First-principles data

| compound | symmetry | functional | formation energy [eV per atom] |
|---|---|---|---|
| Ge6 Ni7 Zr4 | Im-3m | DFT-r2SCAN | -0.63 |
| As2 Cs1 Na1 Pd1 | Cmcm | r2SCAN+rVV10 | -0.60 |